First-principles data

rearranged form of fluorinated α-Al2O3(1-102), with terminal F and bridging F, after replacing 3.3 O per nm² by 2 F each, simulation cell with a 1.22 nm² cross-section parallel to the surface by r2SCAN+rVV10 (remark: a rebuilt layer, which a real surface needn't reach) -> E_vac(modified) − E_vac(unmodified), each relative to the potential deep in the slab 0.48 eV